We ran r2SCAN on the CsCl-type IrAl(110) / 4 atomic planes of bcc Ta(110) / CsCl-type IrAl(110) junction (layers named in order from the bottom, domain matching 4:6:4 in surface cells, strain within 3.1%, close-packed rows offset in azimuth by 16° then 16° relative to the preceding layer) (remark: this method missed its lab check; an idealized interface) and found that its work of adhesion of the interface between Ta and the upper IrAl is 4.27 J/m^2. We ran RPBE on the fcc Ir(111) / Si-terminated fluorite CoSi2(111) junction (layers listed bottom to top, 13:7 commensurate supercell, up to 0.7% strain, close-packed directions misaligned by 5° between successive crystals) (remark: the same calculation in r2SCAN missed its lab check; an idealized interface) and found that its Wad of the Ir/CoSi2 interface with Ir below is 3.17 J/m^2.